amorphous Ga2O3, O atom (bonded to 3 Ga at 1.79 to 1.93 Å), non-defective cell, melt-quench realization 7 by LAK on r2SCAN geometries (remark: such values missed their lab check; a learned potential made the glass; the sign means little, as η is near 1) => electric quadrupole coupling constant C_Q of the O-17 nucleus -4.36 MHz
interstitial H near the interface of GeO2 on Ge(001), 0.3 Å into the amorphous GeO2 from interface 1, bonded to 1 O at charge +1, bonded to 1 Ge at charge -1 by HSE06 (remark: one site in one model; includes a wider rearrangement of the stack; the H stays a proton, with its electrons on the stack's own atoms; not converged with the cell's size; this method missed its lab check) => defect effective U parameter centered on charge state 0 -1.29 eV
bare InP(110), O atom (bonded to H and C, and to In of the surface) of intact adsorbed iPrOH, coverage 0.68 per nm² by HSE06 ΔSCF on r2SCAN+rVV10 geometries (remark: its lab check passed, but had no case like this) => O 1s core ionization energy (relative to the vacuum level of the surface with no adsorbate, calibrated using one experimental peak) 537.82 eV
Hf(NH2)F3* → Hf(HF)(NH)F2* on Hf/N-terminated HfN(100) by r2SCAN+rVV10//rev-vdW-DF2 (remark: the same calculation in rev-vdW-DF2 missed its lab check; probably too high; no saddle, and the path may rise further) => ΔE_max of the proposed path vs. adsorbed reactant 3.13 eV
clean CoO(100), reaction Co* + TaCl5(g) → [1 Ta in Co's place, with 3 Cl adsorbed]* + CoCl2(g) at a top Co atom (originally bonded to 5 O), periodic surface cell, 1.42 nm² in area by RPBE//r2SCAN+rVV10 (remark: not checked against measurements; a structure isn't fully relaxed) => reaction energy ΔE of the surface conversion -2.07 eV
gaseous SbCl2(OSiMe3)⁺, doublet, cation of: dichloro(trimethylsiloxo)antimony by ωB97X-D3(BJ) => zero-point energy correction 3.158 eV
MoCl5 on suspended monolayer hexagonal BN, undissociated, 0.74 molecules/nm² by r2SCAN+rVV10 => substrate deformation energy E_def,sub 0.01 eV, adsorbate distortion energy 0.06 eV, interaction energy between the distorted adsorbate and distorted surface -0.57 eV, non-local van der Waals contribution to the adsorption energy -0.36 eV, adsorption-induced change in zero-point energy 0.02 eV, highest harmonic wavenumber of the adsorbate 464 cm⁻¹
gaseous GeCl2Br2, name: dibromodichlorogermane by binary-encounter-Bethe (BEB) theory on G0W0 levels//ωB97X-D3(BJ) (remark: not checked against measurements) => total ionization cross section at an incident electron energy of 12 eV 0.231 Å², total ionization cross section at an incident electron energy of 15 eV 2.74 Å², total ionization cross section at an incident electron energy of 20 eV 7.36 Å², total ionization cross section at an incident electron energy of 30 eV 13.1 Å², total ionization cross section at an incident electron energy of 50 eV 17.3 Å², total ionization cross section at an incident electron energy of 70 eV 17.7 Å²
reaction TiCpCl3(g) + 7/4 Si2H6(g) → TiSi2(s) + 3/2 SiCl2(g) + 5/2 C2H2(g) + 21/4 H2(g) by ωB97M(2) with measured sublimation enthalpies and rev-vdW-DF2's formation energy of the solid (remark: the same calculation in ωB97M-V missed its lab check) => reaction enthalpy ΔH at T = 298 K 6.70 eV
NbC (No. 225), platinum diffusing by the vacancy mechanism, on the Nb sublattice, in a pair with one Nb vacancy by PBEsol on r2SCAN geometries (remark: not checked against measurements; the ideal crystal is unstable in this method) => solute–vacancy binding energy (positive = attractive) 0.35 eV
surface reaction MoF6(a) → MoF5(a) + F(a) on the Si termination of Mo3Si(110) in the presence of 8.9 preadsorbed Si atoms per nm², slab area 1.35 × 10⁻¹⁴ cm² per cell by harmonic transition-state theory on RPBE//rev-vdW-DF2 (remark: may be too fast, as any rise to the separated fragments isn't counted; further bonds break past the saddle) => log10(k_f/s⁻¹) at 200 °C 8.0, log10(k_f/s⁻¹) at 300 °C 8.7, log10(k_f/s⁻¹) at 400 °C 9.2, reactive sticking coefficient at 300 °C (log10) 0.0
CaO (No. 225), [110] tensile deformation with full transverse and shear relaxation by r²SCAN => elastic modulus E in the small-strain limit 197 GPa